First-principles data

Within DFT (r2SCAN), an O atom (bonded to 1 In, 1 Ga and 1 Zn; 3.89 Å from the defect) at interstitial H (charge -1; as a hydroxyl; nearest metals Zn at 2.4 Å, Zn at 2.5 Å, Zn at 2.6 Å, In at 3.3 Å and Ga at 3.4 Å) in a-InGaZnO4 at a low density of 5.53 g/cm³ (remark: such values missed their lab check; a learned potential made the glass; it may ionize in a larger cell; metals trap two of the electrons, and in HSE06 such forms are almost never as stable as charge +1; includes a lasting rearrangement of the glass; the sign means little, as η is near 1) is found to have a quadrupole coupling C_Q of ¹⁷O of -5.20 MHz and a field-gradient asymmetry η of 0.91.